Computed values

Al3As2Sb (space group #156), +1% biaxial strain parallel to (0001)
functional: RS-DDH
calculated energy gap: 1.22 eV

PbS2Zn (space group #31), P = 1 GPa
functional: MS0
calculated energy gap: 0.68 eV

CoNiPt4 (space group #123), +2.25% axial strain in the [100] direction
functional: HSE06
calculated energy gap: 0.00 eV

BaSr3Pd (space group Pm-3m)
functional: SCAN+rVV10
calculated energy gap: 0.00 eV

IrRu3 (space group #194)
functional: MS2
calculated energy gap: 0.00 eV

C4Hf3V (space group #47), at the lattice parameters of Hf3TaC4
functional: LAK
calculated energy gap: 0.00 eV

Al2As5B2Ga (space group #160)
functional: PBEsol
calculated energy gap: 0.34 eV

BFSe (space group #160)
functional: ωB97X
calculated energy gap: 8.79 eV

Co2Si (dicobalt silicide) (space group #189)
functional: AM05
calculated energy gap: 0.00 eV
experiment: Co2Si (Pnma): band gap = 0 eV (metallic, no gap)

InPO4 (indium orthophosphate) (space group #82)
functional: SG4
calculated energy gap: 3.56 eV
experiment: InPO4 (orthorhombic, Cmcm): band gap = 4.5 eV

AlN (space group F-43m), at 6 GPa
functional: DD-r2SCANH
calculated energy gap: 5.51 eV
experiment: AlN (zincblende, F-43m) at ambient pressure: band gap = 5.34 eV

InAl2P3 (space group Imm2), at 3 GPa
functional: r2SCAN+rVV10
calculated energy gap: 1.74 eV

RbCaH2F (space group P4/mmm), -0.8% uniaxial strain along [100]
functional: DSH
calculated energy gap: 6.15 eV

LiInTe2 (space group P-3m1), -1.5% uniaxial strain along [11-20]
functional: MS1
calculated energy gap: 0.27 eV
experiment: unstrained LiInTe2 (tetragonal, I-42d): band gap = 1.5 eV (direct)

NRu2Zr (space group #65)
functional: HSE06
calculated energy gap: 0.00 eV

Br5ClPb2Sr (space group #8)
functional: HSE06
calculated energy gap: 4.33 eV